DFT results

According to PBEsol, ZrPt₂Si₂ (I4/mmm) has a density of states within about 0.2 eV of the Fermi level of 0.671 states/eV per atom.
According to PBEsol, Nb₂C (P3̄m1) (external pressure of 12 GPa) has a density of states within about 0.2 eV of the Fermi level of 0.496 states/eV per atom, a mean Fermi velocity of 3.209 10⁵ m/s, a Drude plasma energy (mean over directions) of 3.662 eV, a Drude plasma energy (in the basal plane) of 3.649 eV, a Drude plasma energy (along c) of 3.689 eV and a resistivity times mean free path, ρλ (mean over directions) of 15.55 10⁻¹⁶ Ω m².
According to LDA, A15 Cr₃Ge (lattice fixed to that of Cr₃Si) has a density of states within about 0.2 eV of the Fermi level of 0.686 states/eV per atom and a largest spin moment on one atom of 0.000 μB.
At the PBEsol level, hcp Zn (P6₃/mmc) shows a density of states within about 0.2 eV of the Fermi level of 0.181 states/eV per atom and a mean Fermi velocity of 14.29 10⁵ m/s.